Calculated properties

r2SCAN molecular dynamics predicts that one impact of a neutral 15 eV Ar atom on restructured model of amorphous Si3N4 containing NH2 and NH (incident along the normal, on a line that passes 1.12 Å from N 4.2 Å below the top and 0.41 Å from Si 5.2 Å below the top, slab at 0 K) (remark: the total energy wasn't well conserved; one trajectory, not a mean; a learned potential made the glass) has a maximum recoil energy Er,max of Si slab atoms of 0.46 eV, a maximum recoil energy Er,max of N slab atoms of 2.84 eV and a maximum recoil energy Er,max of H slab atoms of 0.26 eV.